[r²SCAN+rVV10] Bi3OTe3 (space group P63/m), (11-22) surface: work function φ = 4.00 eV